Computed values

At the r2SCAN level, Sc₂O₂S(01-12) surface [P-3m1] shows a surface energy of 0.97 J/m². At the r2SCAN level, EuIrSi3 [I4mm] shows a volume of 17.6 Å³ per atom. At the r2SCAN level, Nd₂CoC [Immm] shows a density of 6.50 g/cm³, an energy above competing phases of -24 meV/atom and a states at Fermi level of 0.57 per eV per atom. At the Meep, on r²SCAN+U with the gap of HSE06 level, ludwigite-type Ni₂AlO₂(BO₃) shows a wire grid's extinction ratio at 193 nm of 11.0 dB and a wire grid's transmittance at 193 nm of 53 %. At the HSE06 level, rhombohedral Ca3SiO5 [R3m] shows a theoretical band gap of 4.82 eV. At the r2SCAN level, PdIr₂F₉ [P-1] shows a volume of 12.7 Å³ per atom. According to r2SCAN, CaNdMgTaO₆(111) surface [Pc] has a surface energy of 1.50 J/m². According to r²SCAN+U, Ni₅GeO₄(BO₃)₂ [Pmc2₁] has a density of 5.44 g/cm³ and an energy above competing phases of 48 meV/atom.